First-principles data

an O vacancy in amorphous InGaZnO4 (cooled at 3 K/ps), 168-atom sample no. 3; r²SCAN (remark: a learned potential made the glass; not checked against measurements); long-range diffusion barrier relative to the most stable site, q = +2: 1.25 eV